Simulation summary

crystal & symmetry & system & functional & total spin magnetic moment of the cell [μ_B] & maximum spin magnetic moment on a single atom [μ_B] \\
\hline
monoclinic ZnAl$_4$GeN$_6$ & #8 & C$_{N}$ (site 4 of 4), 1 of 18 replaced & r²SCAN+D3(BJ) & 1 & 0.406 \\